Q: What does r2SCAN meta-GGA give for Ti3AuIn2 (P4/mmm) (on the lattice of Sc3AuIn2)?
A: The net spin moment is 0.72 μB per atom.

Task: estimate the PBEsol+U result for tetragonal MnLi$_2$GeSe$_4$ (I-42m, tetragonal) (uud state).
Answer: highest spin moment of any atom 4.579 μ_B and energy relative to the solution from a ferromagnetic initial guess -1.955 meV per Mn atom

Task: estimate the r2SCAN meta-GGA result for monoclinic zirconium tantalum tungsten carbide (ZrTaW$_2$C$_4$) (C2/m, monoclinic) (at a pressure of 4.5 GPa).
Answer: volume per atom 11.0 Å³ per atom

Task: estimate the PET-MAD-S 1.6 (machine-learned potential) result for Hg3ZnS4 (Amm2) (remark: without LO-TO splitting).
Answer: maximum zone-center phonon frequency (no LO-TO splitting) 300 cm⁻¹

Q: What does r2SCAN meta-GGA give for Nb5Ge (P-62m)?
A: The density of electronic states g(E) within roughly 0.2 eV on either side of the Fermi level is 0.845 states/eV per atom.

Q: What does PET-OMAD-S (machine-learned potential) give for Cu3Sb (P63/mmc)?
A: The volume per atom is 14.2 Å³ per atom.

Q: What does DSH give for trigonal Ga$_2$SiGeO$_6$ (P31m, trigonal) (at a pressure of 6 GPa)?
A: The theoretical direct gap E$_g$,dir is 6.555 eV.

Task: estimate the DFT-LDA result for rhombohedral sodium copper phosphide (Na$_4$CuP$_2$) (R-3m, rhombohedral).
Answer: density of electronic states g(E) within roughly 0.2 eV on either side of the Fermi level 0.491 states/eV per atom

Task: estimate the rigid-ion Morse (force field) result for SrCu2O2 (I41/amd) (-1.5% biaxial strain in the (100) plane).
Answer: strain-induced change in total energy 3.830 meV atom⁻¹ and avg. in-plane stress (+ = tension) -3.110 GPa

Q: What does r2SCAN meta-GGA give for triclinic C$_{10}$H$_6$Cl$_2$N$_2$O$_4$ (P-1, triclinic) (biaxially strained by -1% in the (001) plane)?
A: The theoretical direct gap E$_g$,dir is 1.576 eV.

Q: What does GGA-PBEsol give for In6NSb2PAs2 (Cm) (-1.2% biaxial strain in the (001) plane)?
A: The theoretical E$_g$ is 0.00 eV.

Task: estimate the GGA-PBEsol result for orthorhombic molybdenum manganese aluminum boride (MoMn$_2$AlB$_4$) (Pmmm, orthorhombic).
Answer: net spin moment 0.27 μB per atom

Q: What does PBE0 give for monoclinic Cd5SSeTe3 (Cm, monoclinic) ((001) in-plane biaxial strain of +4.5%)?
A: The theoretical E$_g$ is 1.76 eV.

Task: estimate the GGA-PBEsol result for MgP2O6 (C2/m).
Answer: theoretical direct gap E$_g$,dir 5.209 eV

Q: What does GGA-PBEsol give for rhombohedral cadmium metastannate (R-3c, rhombohedral) (+2% (0001) biaxial strain, out-of-plane dimension fixed)?
A: The strong-absorption onset (α = 10 μm⁻¹) is 2.487 eV, the optical reflectance for 589 nm light is 18.25 %, the refractive index at 589 nm is 2.426, the k (589 nm) is 0.363, the refractive index at 193 nm is 2.002 and the k (193 nm) is 0.851.

Task: estimate the GGA-PBEsol result for tetragonal intermetallic TaMoCo (I4mm, tetragonal).
Answer: Voigt-Reuss-Hill Poisson ratio ν$_{VRH}$ 0.404